Within DFT (PBEsol), a Cd-on-In substitution (site 2 of 2) in ordered In₀.₅Ga₀.₅Sb (space group R3m, #160) (1/8 substitution) is found to have a DOS within ~0.4 eV of EF of 0.153 states/eV per atom.
Au₂Cu₃ (space group R3̄m, #166) was studied in DFT (PBEsol), where its DOS within ~0.4 eV of EF equals 0.301 states/eV per atom.
Within N12, a neutral Mn antisite on the Ti site in TiMn₂Al (space group Fm3̄m, #225) (periodic cell with 32 atoms) is found to have a DOS within ~0.4 eV of EF of 0.916 states/eV per atom, a near-EF spin polarization of -59.23 %, a net spin magnetic moment per cell of 24.83 Bohr magnetons and a maximum site-projected spin moment of 1.789 Bohr magnetons.
A Ca-on-Mg substitution in Mg₂NiAl₃ (space group P6₃/mmc, #194) (25% Ca substitution) was studied in HSE06 hybrid DFT, where its DOS within ~0.4 eV of EF equals 0.283 states/eV per atom.